Computed values

Task: estimate the r²SCAN result for Si substituting for In (site 8 of 8) in In8PAs3Sb4 [Pmm2] (1 in 16) (remark: doubtful).
Answer: substitutional energy 1.40 eV

Task: estimate the PBEsol+DMFT result for Pd1 Rb2 Se2 [Immm, No. 71].
Answer: calculated band-gap energy 1.30 eV

Q: What does HISS+SOC give for a Cd1 Hg2 Se1 Te2(100) slab [Imm2, No. 44] (film thickness 11.3 Å) (remark: doubtful: it includes the strain energy of another functional's geometry)?
A: The surface energy σ is 0.22 J/m².

Q: What does PBEsol give for Te substituting for S (site 1 of 2) in Cd5S3Se2 [Cm] (1 in 9)?
A: The calculated largest eigenvalue gap in the neighborhood of the Fermi level is 0.631 eV and the calculated energy gap between occupied and unoccupied states is 0.631 eV.

Task: estimate the LDA result for Ag2 Cu1 Ta1 [P4/mmm, No. 123].
Answer: average DOS within approximately ±0.4 eV of the Fermi level 0.527 states/eV per atom

Q: What does vdW-DF-cx give for a neutral vacant tantalum site (Vac_Ta) (site 2 of 2) in Hf1 N4 Nb1 Ta2 [P3m1, No. 156] (32-atom supercell, referenced to the pure elements) (remark: doubtful: it includes the strain energy of another functional's geometry)?
A: The formation energy E_f is 2.68 eV.

Task: estimate the HSE12 result for a 2D sheet of Mo1 S6 Sn1 W1 (remark: doubtful: the k-mesh, or the interpolation on it, may be too coarse).
Answer: calculated largest eigenvalue gap in the neighborhood of the Fermi level 1.373 eV and calculated energy gap between occupied and unoccupied states 1.373 eV

Task: estimate the HSE06 result for a Fe1 Rh1 Ti4(101) slab [P4/mmm, No. 123] (film thickness 8.6 Å) (remark: doubtful: it includes the strain energy of another functional's geometry).
Answer: surface energy σ 2.63 J/m²

Task: estimate the evGW0@r2SCAN result for O6 Pb1 Sr1 Te1 [P312, No. 149].
Answer: calculated largest eigenvalue gap in the neighborhood of the Fermi level 3.826 eV and calculated energy gap between occupied and unoccupied states 3.826 eV

Task: estimate the HSE06 result for a neutral vacant rubidium site (Vac_Rb) in ordered Cs₀.₅Rb₀.₅S [Imm2, No. 44] (calculated in a cell of 32 atoms).
Answer: calculated largest eigenvalue gap in the neighborhood of the Fermi level 2.529 eV, total magnetic moment per cell 1 μ_B and highest spin magnetic moment among all atomic sites 0.084 μ_B

Q: What does HSE06 give for the (100) surface of InAl2P2As [I-4m2] (8.0 Å film)?
A: The electron affinity is 3.96 eV.

Task: estimate the optB86b-vdW result for Bi substituting for Sb (site 4 of 4) in Ga5AlAs2Sb4 [Pmm2] (1 in 8) (remark: doubtful: it includes the strain energy of another functional's geometry).
Answer: substitutional energy 0.52 eV